Relaxed structures from a DFT study of an O vacancy near the interface of SiO2 on Si0.5Ge0.5(001) strained to Si

They can include metastable forms and reference structures, such as a clean host or a free molecule. Learned potentials proposed many of the starting structures, and made any amorphous part.

A periodic cell (Ge88H12O137Si178), relaxed in HSE06:
415
Lattice="10.8886 10.8886 0 -10.8886 10.8886 0 0.5626 0.159 30.5215" pbc="T T T"
O -8.046 8.141 0.122
O 2.862 8.151 0.137
O -2.521 2.651 0.252
O -2.541 13.549 0.268
Si 1.693 7.075 0.59
Si -6.969 9.294 0.619
Si 3.948 9.304 0.607
Si -6.479 15.046 0.626
Si 4.392 15.015 0.598
Si 1.673 17.948 0.561
Si -9.571 12.085 0.7
Si 1.319 12.108 0.696
Si 7.283 12.393 0.732
Si -1.451 3.762 0.84
Si -3.387 7.329 0.774
Si -1.756 9.101 0.75
Si -3.622 12.413 0.772
Si -1.474 14.673 0.833
Si -3.387 18.215 0.782
Si -1.751 19.979 0.751
Si 2.802 16.272 1.849
Si 2.818 5.404 1.874
Ge -5.277 8.208 1.938
Ge 5.618 8.214 1.945
Si -2.577 5.476 2.009
Ge 0.129 8.22 1.962
Si -8.086 10.844 2.011
Si 2.816 10.861 1.989
Ge 5.712 13.655 2.016
Si -2.59 16.368 2.028
Ge 0.13 19.093 1.96
Si -2.612 10.812 2.126
Si 8.284 10.809 2.116
Ge 0.106 13.524 2.144
Ge -5.19 13.665 2.05
Ge 0.116 2.614 2.159
Ge 4.205 6.767 3.321
Ge 4.197 17.638 3.302
Si 1.543 4.069 3.378
Ge -1.176 6.781 3.433
Si -9.405 9.522 3.429
Si 1.493 9.54 3.417
Ge -6.687 12.259 3.365
Ge 4.213 12.267 3.351
Si 1.536 14.96 3.376
Ge -1.179 17.668 3.441
Si -3.881 4.13 3.454
Si -4.017 9.537 3.477
Si 6.88 9.543 3.477
Ge -1.263 12.161 3.548
Si -3.889 15.026 3.479
Ge 9.626 12.149 3.554
Ge 0.183 5.382 4.841
Si -8.017 8.157 4.752
Si -2.589 8.182 4.796
Si 2.871 8.174 4.753
Si -8.011 13.643 4.796
Si 2.882 13.645 4.787
Ge -5.335 16.317 4.838
Ge 0.182 16.269 4.847
Ge 5.557 16.307 4.82
Si -2.588 19.075 4.801
Si -2.573 2.754 4.851
Ge 0.151 10.806 4.913
Ge -5.357 10.886 4.868
Ge 5.534 10.893 4.862
Si -2.574 13.644 4.859
Ge 0.146 21.683 4.922
Si -1.224 4.062 6.246
Ge -3.915 6.804 6.223
Ge 1.571 6.799 6.218
Si -6.735 9.503 6.216
Si 4.156 9.512 6.215
Ge -9.344 12.253 6.229
Ge 1.551 12.257 6.226
Ge 6.965 12.269 6.25
Si -6.701 14.97 6.235
Si 4.192 14.968 6.23
Ge -3.914 17.701 6.23
Ge 1.571 17.683 6.224
Si -1.276 9.485 6.261
Ge -3.926 12.266 6.252
Si -1.224 14.95 6.252
Si -1.28 20.371 6.272
Si -2.577 5.397 7.624
Ge -5.314 8.202 7.632
Ge 0.145 8.163 7.633
Ge 5.572 8.211 7.633
Si -8.042 10.843 7.635
Si 2.849 10.848 7.636
Si -2.577 16.29 7.625
Ge 0.146 19.049 7.637
Ge 0.152 2.736 7.663
Si 2.876 5.416 7.655
Si -2.59 10.857 7.651
Si 8.295 10.86 7.654
Ge 0.157 13.623 7.663
Ge -5.307 13.657 7.651
Ge 5.584 13.656 7.652
Si 2.88 16.3 7.656
Ge -1.236 6.766 9.037
Si 1.515 9.516 9.04
Ge -6.706 12.248 9.019
Ge 4.187 12.246 9.023
Ge -1.238 17.656 9.039
Si 1.512 20.405 9.043
Si 1.548 4.072 9.052
Ge 4.206 6.812 9.07
Si -3.935 9.536 9.051
Si 6.95 9.54 9.054
Ge -1.252 12.236 9.074
Ge 9.633 12.24 9.077
Si -3.9 14.975 9.052
Si 1.551 14.957 9.054
Si 6.991 14.972 9.057
Ge 4.208 17.695 9.073
Si -2.587 8.165 10.406
Si 8.298 8.169 10.405
Ge -5.325 10.893 10.447
Ge 0.159 5.385 10.46
Si 2.851 8.208 10.466
Ge 0.148 10.836 10.474
Ge 5.564 10.892 10.457
Si -8.002 13.632 10.454
Si -2.587 13.644 10.479
Si 2.89 13.628 10.457
Si 8.302 13.642 10.49
Ge -5.271 16.307 10.47
Ge 0.157 16.272 10.454
Ge 5.619 16.302 10.477
Si 2.85 19.097 10.463
Ge 0.144 21.728 10.476
Si -1.281 9.479 11.819
Si 9.598 9.486 11.82
Si -1.221 4.074 11.886
Si 4.228 4.076 11.863
Ge -3.875 6.81 11.883
Ge 1.551 6.775 11.87
Si -6.719 9.582 11.852
Si 4.171 9.576 11.861
Ge -9.321 12.238 11.86
Ge 1.572 12.232 11.861
Ge -3.97 12.29 11.887
Ge 6.919 12.285 11.9
Si -1.226 14.962 11.879
Si 4.23 14.956 11.87
Ge -3.876 17.7 11.88
Ge 1.545 17.663 11.861
Ge 0.078 8.121 13.23
Ge 5.584 8.245 13.209
Ge -5.308 8.253 13.199
Si -2.655 10.801 13.177
Si 8.233 10.799 13.199
Ge 0.071 19.012 13.218
Ge 0.187 2.728 13.265
Si -2.534 5.416 13.301
Si 2.936 5.41 13.276
Si -8.012 10.893 13.334
Si 2.877 10.884 13.34
Ge 0.181 13.614 13.251
Si -2.536 16.307 13.297
Si 2.925 16.296 13.263
Ge -5.33 13.69 13.381
Ge 5.556 13.678 13.396
Ge -1.268 12.135 14.499
Ge 9.617 12.144 14.518
Si 1.479 9.444 14.578
Si 1.596 14.953 14.644
Ge 4.265 17.749 14.628
Si 1.467 20.341 14.559
Si 1.611 4.065 14.658
Ge 4.285 6.853 14.656
Si -3.972 9.546 14.669
Si 6.914 9.532 14.689
Si -3.863 15.042 14.744
Si 7.026 15.038 14.748
Ge -1.24 6.782 14.78
Ge -6.712 12.293 14.841
Ge -1.244 17.677 14.772
Ge 4.172 12.273 14.857
Si 0.061 10.731 15.869
Si -2.502 13.548 15.947
Si 0.064 21.619 15.874
Si 2.82 8.168 16.003
Si 8.378 13.549 15.975
Si 2.804 19.066 15.978
Ge 0.262 5.374 16.091
Ge -5.062 5.73 16.117
Si -2.63 8.248 16.088
Si 8.262 8.234 16.11
Ge 0.258 16.275 16.077
Si 3.038 3.006 16.245
Ge 5.854 5.724 16.157
Ge -5.254 10.895 16.19
Ge 5.619 10.863 16.218
Si 3.007 13.884 16.227
O 1.1 0.885 16.593
O 1.082 11.795 16.579
Si -0.795 3.603 17.247
Si -0.814 14.515 17.231
Si 4.234 15.5 17.342
Si 4.264 4.612 17.395
Si 1.844 6.568 17.405
Si -6.902 9.612 17.364
Si 4.003 9.562 17.436
Si -1.448 9.766 17.366
Si 9.448 9.76 17.371
Si -3.552 12.082 17.425
Si 7.324 12.056 17.433
Si 1.835 17.471 17.396
Si 0.823 2.003 17.732
O 2.311 2.661 17.727
Si 0.795 12.909 17.722
O 2.286 13.562 17.72
Ge -3.946 7.2 17.787
O 3.091 5.641 17.932
Ge 6.995 7.173 17.854
O -2.462 10.95 17.911
O 8.436 10.944 17.916
O 3.078 16.532 17.904
H -7.816 10.57 18.044
H 3.085 10.524 18.106
H -1.22 4.013 18.597
H -1.281 14.935 18.564
O 5.033 14.856 18.603
O 1.113 7.202 18.713
O -0.882 8.96 18.678
O 6.827 12.908 18.734
O -4.015 12.968 18.715
O -5.821 14.903 18.681
O 1.113 18.092 18.715
O -0.88 19.845 18.686
Si -5.557 8.568 18.908
Si 5.399 8.539 18.979
O 0.313 12.108 19.041
O 0.368 1.217 19.07
O -3.328 4.491 19.402
Si -0.24 7.679 19.442
Si -4.516 14.328 19.434
Si 6.336 14.311 19.372
O -1.285 6.431 19.482
Si -0.217 18.589 19.472
O -3.307 15.411 19.563
O -1.254 17.339 19.593
Si -2.865 6.038 19.655
O -4.981 9.87 19.747
O 5.979 9.88 19.752
Si -2.829 16.954 19.817
O -6.123 7.539 20.06
O 4.956 7.528 20.209
Si 0.036 12.143 20.627
Si 0.099 1.313 20.656
O 0.18 8.167 20.924
O -4.99 13.971 20.917
O 5.845 14.056 20.874
O 0.238 19.124 20.927
O -1.547 12.081 21.006
O 9.402 12.177 21.033
O 0.748 2.701 21.125
O 0.668 13.519 21.147
O -3.141 6.323 21.241
Si 5.691 10.492 21.225
O 0.716 10.804 21.248
O 4.665 11.732 21.238
Si -5.245 10.412 21.254
O -10.136 10.871 21.326
O -6.227 11.686 21.355
O -3.055 17.259 21.421
O 3.252 13.889 21.5
O -7.571 13.896 21.563
Si -6.311 7.674 21.666
Si 4.714 13.277 21.714
Si 4.731 7.753 21.805
O -3.829 10.877 21.842
O 7.085 11.03 21.808
Si -6.128 13.243 21.786
O 1.701 5.054 21.882
Si 0.067 9.462 21.883
O 1.581 15.882 21.869
Si 0.077 20.402 21.901
Si 1.774 14.266 22.043
O 3.053 18.168 22.015
Si 1.838 3.43 22.058
O 3.202 7.33 22.109
O -5.941 9.2 22.08
O 5.023 9.316 22.121
O -1.51 9.731 22.146
O 9.373 9.782 22.078
Si -2.283 11.15 22.121
Si 8.64 11.225 22.107
O -5.351 6.679 22.49
Si -3.854 6.113 22.684
O 5.721 6.895 22.758
Si 2.317 16.972 22.809
Si 2.423 6.128 22.852
Si -3.698 17.1 22.93
O -3.888 4.559 23.15
O 5.208 13.433 23.247
O 0.808 9.18 23.279
O -5.619 13.439 23.309
O -3.863 15.51 23.282
O 0.746 20.077 23.328
O 1.498 2.922 23.547
O 1.498 13.746 23.543
O 3.533 5.261 23.648
O -2.166 11.866 23.554
O 8.779 11.862 23.576
O 3.439 16.117 23.6
O 1.393 6.727 23.934
O -3.142 6.964 23.863
O 1.315 17.583 23.906
Si 6.201 14.391 24.092
Si -4.653 14.406 24.177
H 1.936 3.308 24.311
H 1.943 14.151 24.291
O -1.033 18.513 24.438
Si 0.525 18.894 24.406
Si 0.691 8.085 24.454
O -0.84 7.76 24.764
O 7.194 13.444 24.937
Si -2.462 17.97 24.943
Si -2.787 12.089 25.017
Si 8.084 12.097 25.005
O -3.654 13.453 25.011
O 5.32 15.241 25.148
Si 3.905 16.002 25.13
Si 3.922 5.102 25.195
Si -2.279 7.229 25.203
O -5.559 15.22 25.241
O -3.698 10.799 25.43
O 7.169 10.801 25.39
O 2.718 4.197 25.807
O 1.38 8.651 25.779
O 2.737 15.112 25.823
O 4.052 17.471 25.761
O 4.026 6.547 25.887
O 7.826 8.29 25.892
O -2.207 16.667 25.914
O 1.048 19.362 25.852
O -2.122 5.829 26.016
O -1.537 12.287 26.02
H -8.287 10.459 26.109
O 9.287 12.33 26.057
O -2.938 8.367 26.16
O -5.461 8.834 26.228
O 5.372 8.838 26.216
Si 6.849 9.516 26.336
Si -4.012 9.553 26.424
H 2.846 10.612 26.412
O 0.752 2.667 26.682
O 0.784 13.548 26.665
Si 1.985 20.239 26.846
Si -6.384 7.661 26.876
Si 4.52 7.659 26.951
Si 2.143 9.446 26.957
Si 2.028 3.554 27.119
Si -0.717 13.113 27.132
Si 2.059 14.427 27.119
Si -0.746 2.236 27.165
O -7.726 8.378 27.437
O -1.523 14.497 27.422
Si -1.908 16.079 27.399
O -1.527 3.625 27.5
Si -1.908 5.207 27.494
O 3.224 8.391 27.587
O -7.747 13.526 27.837
O 3.174 13.481 27.802
O 6.942 10.115 27.859
O -3.982 10.181 27.924
O 5.338 15.015 27.899
O -5.565 15.052 27.936
O -5.554 6.817 27.996
O 5.417 6.85 28.042
O 1.063 20.847 28.03
O 1.615 4.767 28.087
O 1.07 9.956 28.057
O 1.645 15.6 28.136
O -0.66 16.904 28.064
O -0.699 6.039 28.21
O 5.429 12.311 28.242
O -3.294 5.409 28.295
O -5.504 12.355 28.285
O -3.255 16.28 28.272
O -0.538 12.086 28.381
O 10.336 12.072 28.389
Si -6.305 13.734 28.532
Si 4.617 13.685 28.496
Si 6.01 16.342 28.566
Si -4.831 16.351 28.592
Si -4.733 11.12 29.006
Si 6.209 11.071 28.954
Si 0.569 16.416 29.016
Si 0.586 5.529 29.064
Si 0.119 10.769 29.078
Si 11.007 10.754 29.07
O 9.908 9.73 29.693
O -0.989 9.753 29.696
O 1.423 6.704 29.791
O -5.795 10.205 29.819
O 5.15 10.173 29.795
O 1.392 17.599 29.755
H -3.118 7.242 29.868
O 7.294 11.754 29.936
H -3.106 18.123 29.874
O -3.648 11.787 29.991
O 0.017 4.469 30.127
O 4.442 14.007 30.075
O -6.482 14.063 30.108
O -0.074 15.412 30.091
H 2.49 2.228 30.224
H 2.476 13.144 30.212
O -5.072 16.263 30.2
O 5.748 16.266 30.169
O -9.936 11.194 30.376
O 0.946 11.214 30.387
